Simulation summary

[DFT (r2SCAN)] Ba2NbN3 (C2/c), (010) surface, ending in 2 Ba over 2 N, 2 Ba and 2 N: perpendicular relaxation of the outermost barium atoms away from the slab's central plane = -0.13 Å
[r2SCAN+rVV10] orthorhombic tin(II) sulfide(101) slab (Pnma), Sn termination above Sn and S: perpendicular relaxation of the outermost tin atoms away from the slab's central plane = -0.55 Å
[DFT (r2SCAN)] KScO2 (R-3m), (0001) surface, ending in half a plane of K over O (remark: The ionisation energy lies outside the usual range, so it may be wrong; The electron affinity lies outside the usual range, so it may be wrong): perpendicular relaxation of the outermost potassium atoms away from the slab's central plane = -0.29 Å
[DFT (r2SCAN)] W5Ge3 (I4/mcm), (101) surface, ending in W over Ge: perpendicular relaxation of the outermost tungsten atoms away from the slab's central plane = -0.54 Å
[DFT (r2SCAN)] Rh2CoSb (I4/mmm), (001) surface, ending in half a plane of CoSb over 2 Rh: perpendicular relaxation of the outermost antimony atoms away from the slab's central plane = -0.20 Å, perpendicular relaxation of the outermost cobalt atoms away from the slab's central plane = -0.35 Å
[DFT (r2SCAN)] SrAg2Ge2(001) slab (I4/mmm), a half-occupied layer of Ag termination above Ge: perpendicular relaxation of the outermost silver atoms away from the slab's central plane = -0.39 Å
[DFT (r2SCAN)] nickel monosilicide (NiSi) (Pmmn), (001) face, Ni termination above Si: perpendicular relaxation of the outermost nickel atoms away from the slab's central plane = -0.12 Å
[DFT (r2SCAN)] U2Mo3Si4 (P21/c), (100) surface, ending in Si over U: perpendicular relaxation of the outermost silicon atoms away from the slab's central plane = -0.03 Å
[DFT (r2SCAN)] scandium monosulfide (ScS) (P6_3/mmc), (0001) face, a half-occupied layer of S termination above Sc: perpendicular relaxation of the outermost sulfur atoms away from the slab's central plane = -0.11 Å
[DFT (r2SCAN)] La2Au4Zn3Al (P-4m2), (112) surface, ending in AuZn over La2Au2ZnAl: perpendicular relaxation of the outermost zinc atoms away from the slab's central plane = -0.04 Å, perpendicular relaxation of the outermost gold atoms away from the slab's central plane = -0.42 Å
[DFT (r2SCAN)] hP16-WB3 (P63/mmc), (10-10) surface, ending in WB4 over W2B4: perpendicular relaxation of the outermost tungsten atoms away from the slab's central plane = -0.09 Å, perpendicular relaxation of the outermost boron atoms away from the slab's central plane = 0.01 Å
[DFT (r2SCAN)] IrGe2 (C2/m), (20-1) surface, ending in Ge over Ge and Ir: perpendicular relaxation of the outermost germanium atoms away from the slab's central plane = 0.01 Å